Relaxed structures from a DFT study of N on O's site near the interface of amorphous HfO2 on amorphous In3GaZn2O8

They can include metastable forms and reference structures, such as a clean host or a free molecule. Learned potentials proposed many of the starting structures, and made any amorphous part.

A periodic cell (Ga20Hf80In60NO319Zn40, charge +4, net moment 1 μB), relaxed in HSE06:
520
Lattice="11 11 0 -11 11 0 0 0 26.6804" pbc="T T T"
O -5.78 14.367 0.039
O 4.342 5.88 0.327
In 1.697 9.277 0.256
In 1.747 20.228 0.282
O 4.365 16.751 0.354
O -5.94 10.965 0.519
O 5.046 11.058 0.537
Ga 0.845 4.086 0.747
O 3.461 8.34 0.716
Ga 0.817 15.076 0.746
O -7.498 8.268 0.756
In -1.355 1.837 0.944
O -0.48 5.406 0.912
In -1.358 12.815 0.939
O -0.519 16.378 0.906
O 0.4 7.813 1.125
Zn -5.99 12.784 1.124
Zn 5.066 12.915 1.113
O 0.458 18.737 1.103
O -3.973 5.291 1.442
Zn -4.093 7.37 1.427
Zn 6.922 7.47 1.441
O -3.953 16.392 1.399
O -3.588 9.693 1.485
O 7.457 9.668 1.467
O -2.144 7.36 1.576
O -2.106 18.383 1.612
In -1.398 9.409 1.779
In -1.36 20.413 1.795
O 0.622 2.595 1.911
O 1.952 5.088 1.946
O 0.691 10.25 1.893
In 1.905 11.974 1.911
O 0.575 13.598 1.904
O 0.718 21.166 1.921
In -6.134 9.498 1.995
In 4.816 9.561 1.96
In -9.124 11.913 1.994
Zn -5.235 15.114 2.032
O 1.937 16.051 1.971
In 3.64 6.579 2.107
In 3.671 17.51 2.127
In -2.092 5.262 2.333
Zn -3.788 11.426 2.337
Zn 7.214 11.416 2.262
In -2.125 16.271 2.34
Ga 0.729 6.468 2.389
O 3.553 13.188 2.436
Ga 0.746 17.446 2.414
O -1.765 11.421 2.454
O 9.259 11.417 2.476
O -7.458 13.105 2.48
O -4.579 13.274 2.459
O 6.45 13.295 2.5
Zn 5.941 15.144 2.505
O -1.807 3.201 2.743
O 5.362 7.676 2.748
O -5.603 7.605 2.786
O -1.842 14.231 2.805
O 3.093 10.45 2.929
O -7.882 10.379 2.986
Zn 3.057 3.834 3.229
O 4.636 5.042 3.334
O 2.096 7.376 3.285
Zn 2.993 14.823 3.302
O 2.126 18.316 3.326
O 5.759 10.735 3.537
O 4.589 16.037 3.503
O -0.5 5.967 3.645
O -5.252 10.686 3.589
In 1.506 9.277 3.671
O -0.497 16.926 3.654
Zn 4.208 11.88 3.835
In 1.562 20.213 3.759
O -0.761 9.14 3.874
Zn -6.806 11.834 3.901
Zn 7.801 13.4 3.925
Zn -3.343 13.538 3.906
O -0.694 20.091 3.922
In 0.035 3.32 3.966
In -0.031 14.436 3.997
O -3.089 5.622 4.222
O 0.734 1.229 4.298
O 0.599 12.374 4.324
O -3.082 16.646 4.255
In 9.963 11.127 4.502
In -1.081 11.164 4.485
In 5.763 6.564 4.57
In -1.747 7.398 4.627
In -1.788 18.397 4.613
O 1.864 3.98 4.709
In -5.201 6.573 4.683
O 7.262 8.107 4.814
O 1.821 15.036 4.806
O -3.701 8.082 4.904
O 8.023 11.645 4.916
O -3.031 11.716 4.854
In -4.379 9.912 5.324
In 6.605 9.932 5.293
O 3.431 12.35 5.486
O -1.181 3.594 5.602
O -7.461 12.31 5.609
O 7.077 14.056 5.621
O 3.809 6.917 5.667
O 1.831 9.388 5.723
O -3.963 14.144 5.675
O -1.2 14.756 5.706
Ga -2.885 4.603 5.791
O 3.893 17.984 5.761
O -9.118 9.278 5.852
Ga -2.937 15.698 5.864
In 2.537 5.292 6.142
In 1.485 12.143 6.218
In 2.678 16.327 6.182
O -4.669 5.435 6.328
O 4.709 9.716 6.319
In -9.427 12.033 6.266
O -4.69 16.593 6.323
O -0.951 7.864 6.476
Ga 3.307 8.49 6.476
O -6.188 9.752 6.509
O 10.66 10.995 6.512
O -0.409 11.083 6.54
O -1.151 18.813 6.542
Ga -7.583 8.52 6.647
In -3.357 12.419 6.808
Zn -5.548 14.649 6.823
Zn 5.5 14.568 6.8
Ga 4.218 11.415 6.872
In 7.609 12.41 6.895
Zn 0.219 20.113 6.905
Zn 0.302 9.239 6.958
Ga -6.656 11.479 7.048
O 7.426 10.345 7.177
O -3.51 10.369 7.163
O 3.753 4.27 7.428
O -2.154 5.238 7.401
O 0.976 5.478 7.445
O 5.551 12.553 7.355
O 3.812 15.209 7.46
O 1.115 16.651 7.491
In -0.417 3.894 7.623
O -5.333 12.628 7.552
In -0.265 15.101 7.559
O -2.242 16.251 7.567
Ga -1.684 6.955 7.838
O 0.858 2.181 7.905
O 2.691 11.357 7.89
O 0.773 13.288 7.926
O -1.934 2.257 8.047
O -8.184 11.27 8.02
Ga -1.942 18.059 7.971
Zn 6.093 6.257 8.072
Zn -4.368 5.897 8.16
O 2.748 8.152 8.218
O -2.105 13.201 8.186
O -3.3 7.483 8.527
O -7.957 8.137 8.458
In 10.277 11.559 8.547
In -0.694 11.632 8.612
O 7.451 7.572 8.732
O 6.388 14.917 8.734
O -4.843 15.183 8.693
O 0.408 20.71 8.806
Zn 1.457 6.721 8.906
O 0.443 9.817 8.88
In -3.79 9.427 8.972
In 6.976 9.743 9.077
Zn 1.484 17.775 9.054
Zn 2.207 12.959 9.233
O -0.536 7.011 9.286
In -2.918 14.878 9.257
O -0.645 18.073 9.308
Zn 5.424 12.367 9.364
Zn -8.864 12.968 9.364
In 4.165 4.519 9.48
In 2.605 9.842 9.509
O 4.914 10.444 9.549
In 4.364 15.463 9.468
In -8.629 9.853 9.582
Zn -5.22 12.848 9.556
In -2.956 3.265 9.728
O 9.014 10.023 9.719
O 7.273 12.124 9.712
O -0.882 15.377 9.676
O -0.974 4.21 9.761
O -5.478 6.195 9.789
O 5.164 6.487 9.793
O -1.968 10.109 9.764
O -6.992 13.487 9.902
O 3.996 13.488 9.883
O -4.678 11.047 10.047
O 2.58 5.693 10.233
O 2.829 16.828 10.242
Ga -0.487 8.808 10.271
Ga -0.584 19.832 10.276
O -0.601 1.181 10.506
In -6.867 7.501 10.526
O -0.788 12.303 10.637
Ga -1.193 5.893 10.742
O 2.18 11.535 10.673
O -3.627 13.5 10.695
O 1.274 19.116 10.747
O 1.303 8.081 10.755
O -4.773 8.674 10.786
O -8.781 11.529 10.771
Ga -1.244 17.02 10.822
In 6.922 7.077 10.96
O -3.008 16.239 11.037
In 3.666 7.249 11.11
O 6.572 9.108 11.108
In -2.778 11.606 11.11
O 1.678 14.095 11.056
O 1.633 3.016 11.165
O -2.934 5.193 11.208
O -7.247 9.392 11.172
In -3.98 6.898 11.325
O -1.865 7.68 11.274
In 8.521 11.532 11.26
In -0.311 14.224 11.283
O -1.947 18.688 11.358
O 3.514 9.224 11.526
Ga 5.112 10.181 11.507
In -0.407 3.028 11.552
Ga -5.594 10.232 11.576
O -2.515 2.648 11.747
Zn 0.653 11.404 11.814
Zn -10.298 11.399 11.91
In -7.477 12.945 11.931
In 3.49 12.926 11.894
In 2.112 15.904 12.001
O 4.022 4.1 12.114
In 2.001 4.811 12.115
O -0.245 9.723 12.114
O -0.11 16.307 12.109
O -0.283 20.705 12.101
O -0.148 5.249 12.161
O 5.343 11.917 12.224
Zn -3.685 14.659 12.238
O 3.976 15.003 12.206
O -5.604 12.01 12.372
O -5.851 6.764 12.52
O 5.325 6.803 12.486
In 1.26 8.345 12.828
O -3.276 10.472 12.776
In 1.234 19.317 12.817
Zn -2.977 4.109 12.928
O 7.978 10.678 13.019
In -1.941 8.807 13.053
N -1.278 13.435 13.064
In -1.95 19.808 13.145
O -0.217 1.562 13.17
O 2.566 6.616 13.161
O -2.549 13.219 13.2
Ga 4.915 5.175 13.264
Ga 4.888 16.109 13.296
O 2.384 11.951 13.432
O -0.519 12.351 13.361
O 2.158 17.446 13.455
O -5.827 9.859 13.605
O -8.438 12.024 13.559
O 5.122 9.907 13.674
O -3.392 7.544 13.826
O 6.355 15.177 13.811
O -4.569 15.264 13.755
O -0.394 7.522 13.867
Zn 5.764 8.109 13.926
O 1.141 14.821 13.879
O -0.396 18.536 13.912
O 1.204 3.964 13.959
O 7.603 7.741 14.041
Zn -5.246 8.031 13.956
Hf -4.648 11.425 14.215
Hf 6.327 11.425 14.211
Zn -7.647 10.409 14.312
Zn 3.291 10.395 14.301
Hf 0.179 16.633 14.278
O -1.831 4.572 14.414
Hf -0.082 5.597 14.366
O -8.745 8.777 14.606
Hf 1.172 2.08 14.688
O 2.224 8.755 14.663
Zn 9.778 11.769 14.721
Hf 1.2 13.007 14.752
O 4.267 5.279 14.998
O 4.237 16.319 15.042
O -5.835 12.94 15.081
O 5.178 12.933 15.091
O -1.533 16.203 15.205
Zn -1.131 11.45 15.333
Hf 3.106 6.995 15.351
O 0.635 10.901 15.415
O -10.526 10.959 15.379
O -2.95 11.219 15.394
O 8.065 11.467 15.373
Zn -2.981 17.574 15.432
Hf 3.068 17.998 15.392
Zn -2.806 6.708 15.477
O -0.561 2.449 15.689
O -6.159 7.997 15.662
O 4.878 7.959 15.664
Hf -5.251 14.883 15.733
O 1.433 5.941 15.803
O -0.537 13.331 15.752
Hf 5.801 14.899 15.783
O 1.314 17.008 15.952
O -1.054 5.963 16.238
O -5.189 10.8 16.19
O 5.881 10.772 16.191
O -8.55 13.396 16.24
O 2.463 13.414 16.206
O -7.912 10.726 16.28
O 3.154 10.736 16.266
O -3.549 13.719 16.304
Hf -1.77 3.871 16.441
O -4.081 5.465 16.384
O 7.456 13.81 16.381
O -4.185 16.41 16.444
Hf -1.775 14.689 16.553
Hf -9.654 9.786 16.67
Hf 1.473 9.681 16.762
Hf -6.696 12.234 16.854
Hf 4.372 12.205 16.872
O 7.654 7.879 17.019
O -3.355 7.988 16.966
Hf -5.206 8.938 17.185
Hf 5.816 8.917 17.184
O 2.5 7.833 17.257
Hf -3.302 11.869 17.314
Hf 7.784 11.901 17.311
O -6.316 14.384 17.344
O 2.524 18.841 17.298
O -0.189 8.301 17.383
O 4.649 14.39 17.35
O -0.237 19.179 17.359
O 0.109 4.129 17.598
Hf 0.601 6.394 17.642
O -1.52 10.733 17.61
O 0.15 15.201 17.585
O 9.476 10.665 17.66
Hf 1.978 3.317 17.929
Hf 2.024 14.338 17.916
Hf 0.866 17.549 17.907
O -2.277 15.783 18.143
O -2.383 4.652 18.218
O -1.811 13.129 18.221
O -1.775 2.067 18.252
Hf -3.916 6.023 18.348
Hf -1.956 8.818 18.309
O -5.086 12.268 18.336
O 5.953 12.267 18.339
Hf -1.975 19.781 18.326
O -5.659 7.409 18.439
O 5.336 7.394 18.447
Hf -3.944 17.038 18.375
O -6.494 9.898 18.532
O 4.501 9.885 18.508
O -3.775 10.041 18.495
O 7.219 9.996 18.497
O -9.734 10.678 18.462
O 1.304 10.694 18.491
O 2.163 5.189 18.692
O -7.657 12.902 18.69
O 3.346 12.883 18.671
O 2.261 16.152 18.806
O 0.869 2.13 19.126
O 0.864 13.179 19.082
Hf -0.535 0.561 19.241
Hf -0.52 11.593 19.229
O 5.972 15.826 19.321
Hf -0.967 3.676 19.447
Hf 3.659 8.148 19.45
O -4.988 15.785 19.358
O -0.317 5.893 19.505
O -2.636 7.22 19.457
Hf -7.311 8.162 19.458
Hf -5.773 13.995 19.474
Hf 5.241 14.011 19.469
Hf -0.901 14.728 19.456
O -2.651 18.197 19.509
O -0.268 16.892 19.57
O 1.545 18.674 19.708
O 1.538 7.741 19.765
O -0.975 9.531 19.948
Hf -5.109 10.717 20.04
Hf 5.896 10.695 20.022
O -0.952 20.454 19.972
Hf -8.511 11.685 20.11
Hf 2.505 11.691 20.111
O -4.182 13.422 20.515
O 6.826 13.467 20.519
Hf 1.535 5.792 20.639
O -1.178 1.95 20.715
O -2.293 4.522 20.727
O 3.644 6.531 20.661
O -8.297 9.709 20.736
O -6.497 12.033 20.736
O 4.521 12.042 20.72
O -1.16 12.973 20.675
O -2.292 15.525 20.694
O 3.638 17.59 20.739
O 2.722 9.741 20.76
Hf 1.565 16.753 20.753
O -5.929 9.037 20.917
O 5.061 9.029 20.906
O 0.486 3.999 21.022
O -10.371 11.187 21.007
O 0.627 11.209 20.991
Hf -1.696 6.357 21.14
O 0.501 14.992 21.057
Hf 0.709 9.088 21.188
O -6.692 14.688 21.186
O 4.298 14.706 21.166
Hf -1.688 17.362 21.162
Hf 0.702 20.086 21.212
O -3.67 10.636 21.364
O 7.338 10.632 21.353
O -8.7 12.927 21.731
O 2.295 12.937 21.723
O 0.115 6.992 21.869
O 0.142 17.988 21.898
Hf -3.515 14.5 21.981
Hf 7.505 14.493 22.013
Hf 0.315 2.162 22.095
O -2.966 7.608 22.086
Hf 0.303 13.129 22.1
O -2.938 18.636 22.102
Hf 4.391 5.494 22.274
Hf 4.428 16.494 22.286
O -4.567 5.211 22.404
O -4.583 16.225 22.388
O 2.256 5.633 22.54
Hf -7.094 9.127 22.628
Hf 3.897 9.167 22.619
O 2.277 16.628 22.618
Hf -2.791 9.52 22.655
Hf 8.225 9.551 22.669
Hf -6.843 13.151 22.686
Hf 4.161 13.159 22.664
O 1.962 8.574 22.82
O -0.774 9.4 22.773
O 1.972 19.565 22.828
O -0.755 20.421 22.792
O -2.12 5.372 23.076
O -6.8 11.023 23.131
O 4.23 11.059 23.123
O -2.131 16.379 23.062
O -4.793 13.362 23.248
O -2.075 13.626 23.232
O -2.089 2.624 23.289
O -6.18 7.376 23.3
O 4.799 7.402 23.27
O 6.206 13.364 23.261
O 0.619 0.691 23.732
O 0.595 11.68 23.71
O -6.937 15.045 23.688
O 4.058 15.045 23.661
O 0.439 3.259 23.823
Hf -3.717 6.593 23.817
Hf 1.357 6.873 23.826
O 0.44 14.255 23.814
Hf -3.732 17.611 23.785
Hf 1.368 17.892 23.883
O -2.371 10.915 24.214
O -3.707 8.654 24.265
O 7.296 8.663 24.258
O 8.638 10.925 24.256
Hf -1.265 15.212 24.53
Hf -1.27 4.228 24.56
Hf -3.431 12.687 24.64
O -7.76 12.817 24.594
O 3.207 12.834 24.556
Hf -0.489 10.246 24.678
Hf 7.544 12.716 24.685
Hf -0.464 21.264 24.702
O 3.736 9.241 24.845
O -0.05 5.922 24.914
O -7.254 9.178 24.862
O -4.864 11.219 24.943
O 6.155 11.2 24.946
O -0.069 16.92 24.912
O -5.227 5.802 25.012
O 5.753 5.835 24.991
O 2.83 6.323 25.038
O 2.819 17.313 25.097
O 0.586 8.513 25.237
Hf 1.192 1.916 25.271
Hf -6.874 11.093 25.273
Hf 4.146 11.149 25.276
Hf 1.176 12.9 25.258
O 0.613 19.518 25.251
O -2.981 14.517 25.423
O -2.947 3.516 25.495
O -2.564 6.251 25.485
O -2.587 17.263 25.481
Hf -6.483 7.381 25.622
Hf 4.501 7.449 25.594
Hf 3.846 15.331 25.625
Hf 3.863 4.412 25.651
Hf -3.71 9.91 26.091
Hf 7.326 9.906 26.07
O -0.132 0.582 26.202
O -0.387 3.133 26.212
O -1.707 9.165 26.216
O -0.14 11.561 26.178
O -0.42 14.118 26.189
O -1.675 20.152 26.22
O 2.176 3.546 26.265
Zn -4.249 4.667 26.322
O 2.153 14.507 26.286
Zn -4.108 15.828 26.251
Hf -0.964 7.125 26.363
O 5.276 14.166 26.367
Hf -0.958 18.114 26.379
O 6.056 8.342 26.546
O -8.603 11.284 26.535
O 2.385 11.326 26.505
O -4.928 8.291 26.565
O -3.024 11.972 26.587
O 7.965 11.968 26.638
